Calculated properties

amorphous Ge29Sb34Te37 by r²SCAN+rVV10 (remark: a learned potential made the glass; this method failed its lab check; its conductivities tend to be low) => k_AF (T = 300 K) 0.158 W/m-K, thermal diffusivity coefficient at 300 K 0.124 mm²/s
amorphous O0.6Y0.4, interstitial copper by HSE06 hybrid DFT (remark: this method missed its lab check; a learned potential made the glass; only 2 of 5 sites gave a value) => standard deviation over sites of the vertical charge transition level above the VBM, charge +2 to +3 0.06 eV